Computed values

Task: estimate the r²SCAN-D4//ωB97X-D3(BJ) result for the gas-phase reaction Hf(CH3)2Cp2 + B(OH)(OSiH3)2 → Hf(OB(OSiH3)2)(CH3)2Cp + CpH (second reactant: a molecular model of boron's hydroxyl; surface modeled: silica) (remark: not checked against measurements; part of the path wasn't followed, so the barrier may be higher).
Answer: Δ‡H at 298 K (singlet PES, referenced to separated reactants) 63.5 kJ mol⁻¹

Q: What does DD-RSH-CAM give for Au incorporated on the Zr sublattice (Au_Zr) in O2Zr (space group P42/nmc) (remark: this charge state isn't settled)?
A: The r_min(Au–O), charge state q = -3 is 2.39 Å and the off-center distance of the Au dopant, charge state -3 is 0.00 Å.

Task: estimate the RPBE result for a threefold-coordinated Ga atom with one dangling bond and three N neighbours, near the interface between Si3N4 and the polar faces of Al0.25Ga0.75N (0.6 Å into the Al0.25Ga0.75N from interface 1, the metal face, (0001), of Al0.25Ga0.75N against Si3N4, total charge 0, reaction: Ga-H + HF → Ga-F + H2) (remark: one path at one site in one model; the bonds that change differ from those named; a doubtful saddle; no saddle lies above both ends; not checked against measurements).
Answer: energy of the activated complex (ref. charge-neutral passivated site alone and free HF) 2.64 eV

Q: What does LAK on r²SCAN geometries give for a Ga atom (bonded to 4 O; 3.09 Å from the defect) at an O vacancy holding two H (charge 0; as two H on metals; the missing O was bonded to 1 In, 1 Ga and 1 Zn; nearest metals Zn at 2.6 Å, In at 2.6 Å, Ga at 2.7 Å, Zn at 2.9 Å and Zn at 3.2 Å) in InGaZnO4 (amorphous, low density, 5.53 g/cm³) (remark: such values missed their lab check; a learned potential made the glass)?
A: The quadrupole interaction constant C_Q of the ⁷¹Ga nucleus is 12.5 MHz.

Task: estimate the DD-r²SCAN result for Ag incorporated on the Hf sublattice (Ag_Hf) in monoclinic HfO2 (space group P21/c) (most stable geometry for each charge state) (remark: not checked against measurements).
Answer: lowest principal value of the defect elastic dipole, q = -1, Fermi energy at the valence-band maximum (expansion positive) 0.2 eV, middle eigenvalue of the elastic dipole tensor, charge state -1, E_F at the valence band maximum (positive for lattice expansion) 4.8 eV and elastic dipole tensor, max. principal value (q = -1, E_F at VBM, > 0 for expansion) 10.7 eV

Task: estimate the ωB97M-V//ωB97X-D3(BJ) result for the gas-phase dissociation Al(SiMe3)Cl⁻ → AlCl + SiMe3⁻ (remark: not checked against measurements).
Answer: 0 K dissociation energy 1.63 eV

Task: estimate the B2GP-PLYP-D3(BJ)//ωB97X-D3(BJ) result for electron-impact polar dissociation of Ca(O2CH) gas to O2CH⁻ + Ca⁺ (remark: not checked against measurements).
Answer: thermodynamic threshold (T = 0 K) 7.21 eV

Task: estimate the r²SCAN-D4/SMD//B3LYP-D4 result for the aqueous cleavage of the Si-N bond of SiCl(OH)2-NHSiH3 (a cluster model of nitride with leftover Cl) by H3PO4 (1 M etchant, 3 more waters treated explicitly, associative channel) (remark: this method missed its lab check; the change with temperature is unreliable; ωB97M-V's Si-N barriers are far below those from measured etch rates).
Answer: log₁₀(k_TST/s⁻¹) per bond (80 °C, [etchant] = 1 M) 5.4 and log₁₀(k_TST/s⁻¹) per bond (160 °C, [etchant] = 1 M) 4.7

Task: estimate the hybrid DFT (HSE06) result for interstitial Ar (Ar_i) in α-N4Si3.
Answer: r_min(Ar–N), charge state q = -2 2.58 Å

Task: estimate the scalar-relativistic PBE0 result for an isolated neutral Lu–Bi atom pair (lowest electronic state found, head-on collision, vs. center-of-mass energy) (remark: not checked against measurements).
Answer: classical turning point at 300 eV 1.028 Å, classical turning point at 1000 eV 0.780 Å and classical turning point at 3000 eV 0.589 Å

Q: What does r²SCAN-D4//ωB97X-D3(BJ) give for Br⁻ formation from gaseous GeBrI3 by electron-induced ion-pair dissociation, leaving GeI3⁺ (remark: not checked against measurements)?
A: The thermodynamic threshold (T = 0 K) is 7.18 eV.

Q: What does r²SCAN+rVV10 give for one Nb atom on a free-standing pristine MoTe2 monolayer with the trigonal prismatic 1H structure (at the relaxed adatom position) (remark: this method missed its lab check)?
A: The distance from the sheet's mid-plane is 3.26 Å.